Simulation summary

## Bi2Te3-type In2Te3
LDA+SOC results
density of electronic states g(E) within roughly 0.2 eV on either side of the Fermi level: 0.336 states/eV per atom

## As2 Br1 C1 Cl1 Sr2 (Cm, monoclinic), [010] axis strained by -1.5%, remaining dimensions unchanged
SevenNet-0+D3(BJ) (machine-learned potential) results
remark: doubtful: it relaxed to a cell whose proportions differ from the given one's by over 8%; without LO-TO splitting
top zone-centre optical mode: 1064 cm^-1

## F (Fmmm, orthorhombic), at 2 GPa
vdW-DF3-opt2 results
lowest ω_opt(Γ) (< 0 if imaginary): -63.58 cm^-1

## Ge2 Pb1 S2 Se1 (Cmc2_1, orthorhombic)
r2SCAN results
lowest ω_opt(Γ) (< 0 if imaginary): 31.92 cm^-1

## Ga2 N2 V5 Zr1 (Amm2, orthorhombic)
PBEsol results
E_form: -0.80 eV atom⁻¹

## B1 Mg3 N3 (P6_3/m, hexagonal)
TASK results
electron effective mass: 0.34 m_0

## Pt4S3Se2Te3 (P3m1)
HISS results
computed bandgap energy: 0.00 eV

## ordered AgIn0.5Ga0.5SeTe (C2, monoclinic)
PET-OMAD-S+D3(BJ) (machine-learned potential) results
volume: 27.5 Å³/atom

## Hg1 Pb1 S2 (P-4m2, tetragonal)
N12 results
electron effective mass: 0.30 m_0

## VNiSb (F-43m), at 2.5 GPa
r2SCAN results
volume: 16.5 Å³/atom

## Cs2PdTe2 (Immm)
PBEsol results
remark: without LO-TO splitting
top zone-centre optical mode: 200 cm^-1

## Si6 V2 W1 (C222, orthorhombic)
PET-OMAD-S (machine-learned potential) results
Hill-averaged shear modulus GH: 140.5 GPa
polycrystalline Young's modulus (Hill): 338.1 GPa
VRH Poisson's ratio: 0.203
longitudinal sound speed in the polycrystalline material: 7.576 km s⁻¹
transverse wave speed cT in a polycrystalline solid: 4.623 km s⁻¹
Debye temperature ΘD from the average sound velocity: 650.7 K